Within HSE06, Be on C's site in C (space group Fd-3m) (charge 0, spin 1, about Cs symmetry, nucleus: Be with 4 C at 1.61 to 1.74 Å, part of the defect, 1.74 Å from the atom with the most spin) is found to have a ⁹Be hyperfine eigenvalue with the smallest magnitude of 1.39 MHz, a middle in absolute value of the three ⁹Be principal hyperfine couplings of 1.48 MHz and a largest in absolute value of the three ⁹Be principal hyperfine couplings of 7.22 MHz. Within HSE06, the Mg-Be pair (Mg_Al–Be_Al) in wurtzite AlN (charge 0, spin 1, about C1 symmetry, nucleus: Be with 3 N at 1.68 to 1.70 Å, part of the defect, 2.58 Å from the atom with the most spin) is found to have a ⁹Be hyperfine eigenvalue with the smallest magnitude of 2.60 MHz, a middle in absolute value of the three ⁹Be principal hyperfine couplings of 3.66 MHz and a largest in absolute value of the three ⁹Be principal hyperfine couplings of 4.15 MHz. Within HSE06, the vacancy-Be pair (V_As–Be_Ga) in zinc-blende GaAs (charge -1, spin 1/2, about Cs symmetry, nucleus: Be with 3 As at 2.20 to 2.21 Å, part of the defect, 4.31 Å from the atom with the most spin) (remark: this charge is never the stable one) is found to have a ⁹Be hyperfine eigenvalue with the smallest magnitude of 0.04 MHz, a middle in absolute value of the three ⁹Be principal hyperfine couplings of 0.07 MHz and a largest in absolute value of the three ⁹Be principal hyperfine couplings of -0.21 MHz.